Computed values

[r2SCAN+rVV10] Rb2CaGeI6 (Fm-3m): principal EFG component Vzz at the Rb site = 0.00 ×10²¹ V/m², principal EFG component Vzz at the Ca site = 0.00 ×10²¹ V/m², principal EFG component Vzz at the Ge site = 0.00 ×10²¹ V/m², principal EFG component Vzz at the I site = 28.5 ×10²¹ V/m², EFG asymmetry (I) = 0.00, magnitude of the I quadrupole coupling constant = 475 MHz